Simulation summary

Boltzmann equation in r2SCAN+U+rVV10 gives beta-TiCl3 [P63/mcm] (remark: without scattering by spins) a lattice thermal conductivity along the least conductive direction at 300 K (BTE, r2SCAN+U) of 0.88 W m-1 K-1, a lattice thermal conductivity anisotropy κ_max/κ_min at 300 K (r2SCAN+U, BTE) of 16.34 and an orientation-averaged phonon thermal conductivity at 300 K calculated with vdW-corrected r²SCAN+U of 5.36 W m-1 K-1.